{"formula": "PbBe4HfO7", "sg": "P63mc", "xc": "r²SCAN", "formation energy [eV/atom]": -2.87}